Computed values

- boron monosulfide (BS) in R3m, (0001)-oriented surface: r2SCAN+rVV10 surface energy γ 0.1 J/m2
- Ca2Ni2Cu (013) in Immm, ISPIN = 1: r²SCAN surface energy γ 1.0 J/m2
- double perovskite Ba2ScNbO6 (211): r²SCAN surface energy γ 1.4 J/m2
- LiSc2GaO (100) in P4/mmm: r²SCAN surface energy γ 1.5 J/m2
- Cu2ZnSiTeS3 (111) in Cm: r2SCAN+rVV10 surface energy γ 0.6 J/m2
- Sm2Co15Ga2 (11-23) in R-3m: r²SCAN surface energy γ 1.9 J/m2
- NiRhGe in Pnma, (210) surface, no spin: r²SCAN surface energy γ 1.6 J/m2
- K5Bi4 (201) in C2/m: r2SCAN+rVV10 surface energy γ 0.3 J/m2
- CaNiGe2 (110) in Cmcm, ISPIN = 1: r²SCAN surface energy γ 0.9 J/m2
- Ga2GeTe (101) in I-42d: r²SCAN (remark: may be polar) surface energy γ 0.7 J/m2
- BaPd2SnSb (11-1) in P21/m: r²SCAN surface energy γ 0.8 J/m2
- Nb3GaC in Cmcm, (130) surface: r²SCAN surface energy γ 2.2 J/m2
- MnGe2Se4 (011) in Pnma: r²SCAN surface energy γ 0.3 J/m2
- Li2AuGa in F-43m, (111) surface: r²SCAN surface energy γ 0.7 J/m2
- YNiSi2 (131) in Cmcm, ISPIN = 1: r²SCAN surface energy γ 1.4 J/m2
- LiCu2S2 (0001) in P-3m1: r²SCAN surface energy γ 0.3 J/m2
- Cu4SiP8 (101) in I41/a: r2SCAN+rVV10 surface energy γ 1.1 J/m2
- KNaSe in Pnma, (100) surface: r2SCAN+rVV10 surface energy γ 0.4 J/m2
- V7Ga in I4/mmm, (114) surface: r²SCAN surface energy γ 2.5 J/m2
- calcio-olivine (dicalcium silicate), (101)-oriented surface: r²SCAN surface energy γ 1.2 J/m2
- Cu8Al7BO16 (10-11) in R-3m: r²SCAN (remark: perhaps lowered by a distortion) surface energy γ 1.2 J/m2
- Sc5SbSe4 (010) in Immm: r2SCAN+rVV10 surface energy γ 0.7 J/m2
- ordered Hf2.5Zr2.5Ga3 (010) in Amm2: r²SCAN surface energy γ 2.0 J/m2
- calcite-type aluminum orthoborate (10-14) in R-3c: r2SCAN+rVV10 surface energy γ 1.3 J/m2